Simulation summary

According to DFT (PBEsol), ordered Ga1.5Al0.5O3 (R3) has a lattice constant a of 4.944 Å, a lattice constant c of 13.34 Å, a calculated density of 5.862 g/cc, a mean nearest-neighbor separation of 1.907 Å and an average distance from Ga to its 6 nearest neighbors of 2.003 Å.

At the DFT (PBEsol) level, a freestanding sheet of ordered PbSe0.5S0.5 shows an IP of 4.39 eV.

At the DFT (PBE) level, MgTa2O6 (Amm2) (remark: doubtful) shows an electron band mass of 1.53 m0.

According to MACE-MPA-0 (machine-learned potential), GaIn4P3As2 (R3m) has a min. optical phonon freq. at Γ (imag. as negative) of 34.28 1/cm.

According to SevenNet-0 (machine-learned potential), ordered WSi1.5Ge0.5 (010) (Amm2) (film 9.1 angstroms in thickness) has a specific surface energy of 1.06 J/m^2.

At the DFT (PBE) level, a neutral S vacancy (site 5 of 5) in Cd3Zn3S5Te (P3m1) (36-atom cell) shows a mean outward relaxation of the nearest neighbours around the defect of -0.319 Å and a maximum host-atom displacement of 0.477 Å.

At the DFT (PBE) level, a neutral arsenic antisite on the phosphorus site in Al3PAsSb (P3m1) (24-atom simulation cell, with respect to the elemental phases) (remark: doubtful: it includes the strain energy of another functional's geometry) shows a formation energy E_f of 0.21 eV.

According to DFT (PBE), zinc on the aluminum site in AlInO3 (R3c) (sublattice concentration 1/8) has a M_tot per cell of 1 Bohr magnetons and a max. atomic spin moment m_s of 0.090 Bohr magnetons.

At the PBE+D3(BJ) level, a freestanding sheet of BiSbSeTe2 (R3m) (3L) (remark: doubtful) shows an IP of 4.91 eV.

At the DFT (PBE) level, calcium diantimonide (100) (Cmcm) (film 6.8 angstroms in thickness) (remark: doubtful: it includes the strain energy of another functional's geometry) shows a specific surface energy of 0.65 J/m^2.

According to DFT-LDA, Hf4CN (010) (Cmmm) (film 3.8 angstroms in thickness) has a WF of 3.39 eV.

At the optB88-vdW level, arsenic on the tellurium site in Pt2S2SeTe (Pm) (sublattice concentration 1/4) shows a N(E) within ~0.4 eV of E_F of 0.245 states/eV per atom.

According to DFT-LDA, the neutral fluorine interstitial in GaAlB4N6 (Pm) (24-atom simulation cell, with respect to the elemental phases) (remark: doubtful: it includes the strain energy of another functional's geometry) has a formation energy E_f of 2.08 eV.

According to r2SCAN meta-GGA, a neutral H interstitial in MgNiO2 (R-3m) (28-atom cell) has a maximum host-atom displacement of 0.256 Å.

At the DFT-LDA level, a neutral Si vacancy (4-fold site) in Si2CGe (R3m) (28-atom cell, from the pure elements) shows a formation energy E_f of -2.07 eV.

According to DFT (PBEsol), SnK4I6 (Pbam) has an electron band mass of 0.77 m0.

According to DFT (PBE), a (110) surface slab of tantalum metal (t ≈ 14 Å, outermost Ta atoms replaced with Mo) has a N(E) within ~0.2 eV of E_F of 1.175 states/eV per atom.

According to DFT (PBE), a neutral O interstitial in PtTe2 (P-3m1) (27-atom cell) has a N(E) within ~0.4 eV of E_F of 0.343 states/eV per atom.

At the PBE+D3 level, Ba substituting for Rb in RbMgH3 (Pm-3m) (1 in 8) shows a calculated widest DOS gap near the Fermi level E_F of 2.241 eV and a calculated HOMO-LUMO energy gap ΔE_HL of 0.000 eV.

At the DFT-LDA level, a freestanding sheet of ordered SnS1.5Se0.5 (Pm) (1L) (remark: doubtful: it includes the strain energy of another functional's geometry) shows an energy of cleavage of 0.18 J/m^2.

At the PET-OMat-S (machine-learned potential) level, MgCdZn3S5 (R3m) shows a C44 of 22.05 GPa.

At the PW91 level, ordered W0.8Mo0.2 (0001) (R-3m) (film 9.1 angstroms in thickness) shows a N(E) within ~0.2 eV of E_F of 0.720 states/eV per atom.

At the optB86b-vdW level, the (100) surface of PtNiGe2 (Pmn21) (7.2 Å film) shows a WF of 4.85 eV.

According to DFT (PBEsol), a neutral lithium antisite on the indium site in InLi (Pm-3m) (in the lithium-rich limit, using a cell of 32 atoms) has a formation energy E_f of -0.48 eV.